Crystal & Space group & Case & Method & Lattice thermal conductivity (κ$_l$) along [100] [W/(m K)] & κ$_{lat}$ (b axis) [W/(m K)] & Lattice part of the thermal conductivity along c [W/(m K)] \\
\hline
Ba$_3$MgO$_9$Ru$_2$ & No. 164 & T = 300 K & r²SCAN & 6.8 & 6.8 & 6.4 \\